| formula | symmetry | functional | result |
|---|---|---|---|
| half-Heusler PtYSb | - | r²SCAN | average QTAIM atomic volume of Y 15.3 Å3; average QTAIM atomic volume of Pt 27.0 Å3; average QTAIM atomic volume of Sb 29.1 Å3 |
| Mg₃MnPd₁₂ intermetallic | P4/mmm, No. 123 | r²SCAN | average QTAIM atomic volume of Mg 5.3 Å3; average QTAIM atomic volume of Mn 10.8 Å3; average QTAIM atomic volume of Pd 17.9 Å3 |
| strontium zinc iridium oxide Sr₂ZnIrO₆ | P1̄, No. 2 | r²SCAN | average QTAIM atomic volume of Sr 15.7 Å3; average QTAIM atomic volume of Zn 8.1 Å3; average QTAIM atomic volume of Ir 10.3 Å3; average QTAIM atomic volume of O 12.3 Å3 |
| ytterbium nickel germanide YbNiGe₂ | Immm, No. 71 | r²SCAN | average QTAIM atomic volume of Yb 15.4 Å3; average QTAIM atomic volume of Ni 14.6 Å3; average QTAIM atomic volume of Ge 19.7 Å3 |
| cesium gold chloride Cs₂AuCl₅ | I4mm, No. 107 | r²SCAN+rVV10 | average QTAIM atomic volume of Cs 36.9 Å3; average QTAIM atomic volume of Au 20.4 Å3; average QTAIM atomic volume of Cl 30.1 Å3 |
| nickel rhodium fluoride NiRh₂F₁₁ | Iba2, No. 45 | r²SCAN+U+rVV10 | average QTAIM atomic volume of Ni 9.5 Å3; average QTAIM atomic volume of Rh 10.2 Å3; average QTAIM atomic volume of F 14.1 Å3 |
| Ti5Rh6Au | Immm | r²SCAN | average QTAIM atomic volume of Ti 9.3 Å3; average QTAIM atomic volume of Rh 18.7 Å3; average QTAIM atomic volume of Au 19.2 Å3 |
| Mg₂AuGa₃ intermetallic | Pmm2, No. 25 | r²SCAN | average QTAIM atomic volume of Mg 6.5 Å3; average QTAIM atomic volume of Au 29.0 Å3; average QTAIM atomic volume of Ga 22.5 Å3 |